Calculations on Sr3FeScO6 (space group R-3c) with HSE06 yield a calculated direct band gap of 3.42 eV.
Calculations on monoclinic Pd2PbBi (space group Cm) with r2SCAN yield a N(EF) including spin-orbit coupling of 0.38 per eV per atom.
Calculations on orthorhombic CaMg14NiO16 (space group Pmmm) with r2SCAN yield a magnetic transition temperature (MFA) of 247 K, a Curie–Weiss temperature of -231 K, a bandwidth of spin-wave excitations of 68 meV and a speed of the fastest magnons of 44 km/s.
With r2SCAN+rVV10 shifted to the HSE06 gap, we obtain for monoclinic RbAg2BrCl2 (space group P21/m) a refractive index nb at 589 nm of 1.90, a 589 nm refractive index for polarization 33° off the c-axis of 1.91 and a real part of the refractive index at 589 nm with the electric field 15° off the a axis of 1.95.
Calculations on C7H5N4Tl (space group C2/c) with r2SCAN+rVV10 yield an effective hole mass along the crystallographic c axis of 0.89 m0 and a hole effective mass along [010] of 4.9 m0.
Calculations on trigonal Li3NdBi2 (space group P-3m1) with r2SCAN yield an elastic stiffness C11 of 88.5 GPa, an elastic stiffness C12 of 15.7 GPa, an elastic stiffness C13 of 18.3 GPa, an elastic stiffness C33 of 81.2 GPa, an elastic stiffness C44 of 31.7 GPa and an elastic stiffness C14 of -15.5 GPa.
With r2SCAN, we obtain for Zr2RuAu (space group P4/mmm) a Re(ε) at 633 nm of -2.4 and an imaginary part of the dielectric function at 633 nm of 16.
Calculations on monoclinic La2AlCrS6 (space group P21/c) with HSE06 yield a calculated energy band gap of 1.73 eV.